Compound, Space group, Method, Theoretical VBM–CBM gap [eV], experimental value
alpha-SnS, -, DFT-HSE06, 1.19, "band gap = 1.1 eV (orthorhombic, approximate)"
ordered InAs0.75P0.25, "P-43m, cubic", DFT-HSE06, 0.66, -